DFT results

[r2SCAN-D4//ωB97X-D3(BJ)] the gas-phase silylation Cu(P(CH3)3)(acac) + SiH4 → Cu(P(CH3)3)(SiH3) + Hacac, Hacac: acetylacetone (enol), acac: acetylacetonate (remark: not checked against measurements): reaction enthalpy ΔHr (298 K) = 92.0 kJ/mol
[HSE06] β-Pd3Mg (Pm-3m) (remark: not checked against measurements; this method has a lower state, which isn't used): SF, summed over both spins = 33.0 Å⁻², average Fermi velocity = 7.98 ×10⁵ m/s, electronic density of states at the Fermi energy, N(EF) = 0.589 states/(eV atom)
[one-shot HSE06 on r2SCAN+rVV10 orbitals and geometries] a free-standing (001) film of 6 cation layers cut from anatase (I41/amd) TiO2, 2×2 cell, with 1 × (O replaced by 2 F) on each face per 57 Å² cell (remark: not checked against measurements; the k-mesh can miss a band edge): two-surface average ionization energy (IE) = 8.41 eV
[LDA] antipolar orthorhombic (Pbca) HfO2 where W fills 12.5% and charge-compensating vacancies fill 6.25% of the cation sites, stress-free, one quasi-random Hf26W4O64 cell (remark: not checked against measurements): energy above the polar orthorhombic phase (Pca2_1) = -12.3 meV per formula unit
[r2SCAN+rVV10] clean TiN(100), reaction SiMe3(OMe) → C4H11OSi* + H* (by C-H scission, with the H going to the surface's N; SiMe3(OMe) = methoxytrimethylsilane), 1.16 nm² cell (remark: this method missed its lab check on barriers): activation barrier from the adsorbed state = 1.03 eV, energy of the transition state with respect to the separated reactants = 0.00 eV
[transition-state theory on rev-vdW-DF2//r2SCAN+rVV10] α-cristobalite SiO2(101) with 2.4 OSiMe3 and 2.4 OH per nm², etch step (*O)Si(CH3)3 + HCl(g) → (*O)SiCl(CH3)2 + CH4(g) (HCl replacing CH3), 1.63 nm² cell (remark: r2SCAN+rVV10 missed its lab check on barriers): lg(r/s⁻¹) per free surface site at 25 °C, starting from the gas at a pressure of 1 Torr = -20.6, lg(r/s⁻¹) per free surface site at 250 °C, starting from the gas at a pressure of 1 Torr = -10.8, lg(r/s⁻¹) per free surface site at 600 °C, starting from the gas at a pressure of 1 Torr = -5.5, base-10 logarithm of the forward rate constant in s⁻¹ at 25 °C, with the adsorbed state as the initial state = -17.8, base-10 logarithm of the forward rate constant in s⁻¹ at 250 °C, with the adsorbed state as the initial state = -5.0, base-10 logarithm of the forward rate constant in s⁻¹ at 600 °C, with the adsorbed state as the initial state = 1.8
[scalar-relativistic r2SCAN] single gas-phase pair of neutral Ar and Co atoms, lowest electronic state found, the interaction energy over the bare nuclei's repulsion (remark: not checked against measurements; r2SCAN's free Co atom has a configuration that isn't the lowest in CCSD(T)): screening function at an interatomic distance of 2.4 Å = 4.31e-05, screening function at an interatomic distance of 2.6 Å = 1.71e-05, screening function at an interatomic distance of 2.8 Å = 4.65e-06
[PBEsol on r2SCAN geometries] RuAl (Pm-3m), Ga on Ru's site at the top of the slip by [001] on (110) (remark: not checked against measurements; the straight path's top, though a path that relaxes sideways is lower): E_seg at the site nearest the fault plane, negative for binding = 0.069 eV, segregation energy at the lowest-energy site near the fault (negative = bound) = 0.002 eV
[r2SCAN+rVV10 on rev-vdW-DF2 geometries] clean alpha-Al2O3 (0001), ordered monolayer of the phosphonic acid C4H11O3P (R-PO(OH)2 → RPO3H* + H*, R = butyl, H* on a surface anion) (remark: not checked against measurements; a small difference, which magnifies errors; at one density or more, protons moved, so the layer isn't quite the equation's product; at one density or more, includes a rearrangement of the surface): reaction energy ΔEr per molecule inserted into the monolayer (from 2.56 to 3.41 molecules/nm², negative if downhill) = -1.6 eV, reaction energy ΔEr per molecule inserted into the monolayer (from 3.41 to 5.11 molecules/nm², negative if downhill) = -3.8 eV
[r2SCAN ΔSCF on r2SCAN+rVV10 geometries] AlN(10-10) with one NH2 adsorbed at each top-layer Al site and one H at each top-layer N site, Al atom (in C4H10Al; bonded to 2 C, and to 2 N of the surface) of the adsorbed product of the step N-H* + AlEt3 → N-AlEt2* + C2H6, coverage 1.08 per nm² (remark: not checked against measurements; the product may have lower forms): ΔEB(Al 2p3/2) vs. gas-phase Al(C2H5)3 (Al bonded to 3 C) = -1.82 eV, initial-state part of the Al 2p3/2 shift (relative to Al bonded to 3 C in gaseous AlEt3) = -0.45 eV, final-state (screening) part of the Al 2p3/2 shift (relative to Al bonded to 3 C in gaseous AlEt3) = -1.37 eV
[r2SCAN+rVV10] a rearranged form of bare C54-TiSi2(001), after adsorbing 7.7 H per nm², 1.57 nm² cell (remark: a rebuilt layer, which a real surface needn't reach): electron work function = 4.14 eV, work function shift with respect to the unmodified surface = -0.37 eV
[HSE06] monoclinic As2Te3, ruthenium interstitial (remark: this charge state isn't settled): nearest-neighbour Ru–As distance, charge state +2 = 2.38 Å, nearest-neighbour Ru–As distance, charge state 0 = 2.43 Å, nearest-neighbour Ru–As distance, charge state -2 = 2.43 Å
[r2SCAN+rVV10//rev-vdW-DF2] atomic O adsorbed on Ru(0001) precovered with 1.3 chd per nm², 1.59 nm² cell, chd: 1,3-cyclohexadiene (remark: the same calculation in rev-vdW-DF2 missed its lab check on clean surfaces; the search may have missed a lower arrangement of the layer; the clean surface's cell may differ in width): change in adsorption energy relative to the clean surface (positive = weaker binding) = 0.02 eV
[transition-state theory on r2SCAN+rVV10] amorphous HfO2 with 6.7 OH per nm², methoxo(methyl)bis(methylcyclopentadienyl)hafnium adsorbed on a full inhibitor layer of trimethoxy(propyl)silane (bound by Si(nPr)(OMe)3 + H* → SiC5H13O2* + CH4O; 2.5 per nm²), less one molecule per cell,, 1.19 nm² cell, gas at 10 Pa (remark: not checked against measurements; one patch of a glass that a learned potential made; with estimated vibrations): common logarithm of the fraction of sites occupied by the intact molecule at equilibrium at 250 °C, disregarding reactions = -5.1
[scalar-relativistic r2SCAN] single gas-phase pair of neutral Al and Cl atoms, lowest electronic state found, relative to the separate atoms (remark: not checked against measurements): V(r = 0.125 Å) = 11137.9 eV, V(r = 0.15 Å) = 8158.3 eV, V(r = 0.2 Å) = 4737.9 eV, V(r = 0.25 Å) = 2978.1 eV, V(r = 0.3 Å) = 2006.5 eV, V(r = 0.35 Å) = 1438.2 eV
[r2SCAN with spin–orbit coupling] Sn5La3 (Cmcm), r2SCAN structure, axes b < a < c: ballistic conductance per unit area across the (001) plane = 0.291 ×10¹⁵ S/m², ballistic conductance per unit area across the (100) plane = 0.240 ×10¹⁵ S/m², ballistic conductance per unit area across the (010) plane = 0.222 ×10¹⁵ S/m², ballistic conductance per unit area across the (110) plane = 0.232 ×10¹⁵ S/m², ballistic conductance per unit area across the (101) plane = 0.277 ×10¹⁵ S/m², ballistic conductance per unit area across the (011) plane = 0.259 ×10¹⁵ S/m²